Crystal, System, Method, Remark, ΔE_seg from a substitutional site in bulk HfO2 (negative = attractive) [eV]
Zr_Hf at the (101) twin boundary in monoclinic HfO2, "substituting for Hf 3.5 Å from the boundary plane, charge 0, one solute atom per 0.82 nm²", DFT-r2SCAN, not checked against measurements, -0.02